DFT results

Formula & Space group & System & Theory & Result & experimental value \\
\hline
B2 NiAl & Pm-3m & (110) surface, slab: large & RPBE & ΔE_Cl (RPBE) -0.67 eV; RPBE adsorption energy of OH -0.29 eV; RPBE adsorption energy of Cl relative to that of OH -0.379 eV & - \\
B20 manganese silicide & - & double counting: fixed, kelvin: 600 & r2SCAN+DMFT at 600 K with a fixed double counting, paramagnetic & DMFT spectral gap in the paramagnetic state 0.0 eV & MnSi (P213): band gap 0 eV (a metal, no gap) \\
TaVO5 & Pnma & - & HSE06 & HSE06 minimum same-k energy spacing from the lowest conduction band to the next near the conduction band minimum (up to 5 eV) 0.07 eV & - \\
CaGaLaO$_6$Ti & Pc, no. 7 & - & r2SCAN+U & bulk modulus B 189 GPa & - \\
CaZn (150) & Cmcm, no. 63 & - & r²SCAN & workfunction 2.92 eV & - \\
Ni$_2$Sb$_2$Sr (103) & I4/mmm, no. 139 & no spin & r2SCAN+rVV10 & surface formation energy 0.73 J m⁻² & - \\
LaNi2ZnAl4 & Immm & interstitial He & r²SCAN & binding energy of an extra helium atom to the host lattice -2.17 eV; relaxation volume Ω$_{rel}$ of an interstitial helium atom 9.4 Å^3; change in the cell's net magnetic moment due to a single helium interstitial 0.00 μB & - \\
AsSc$_4$Te$_3$ (10$\bar{1}$0) & P6$_3$/mmc, no. 194 & - & r²SCAN & adsorption energy of intact H$_2$O (r²SCAN) -1.04 eV & - \\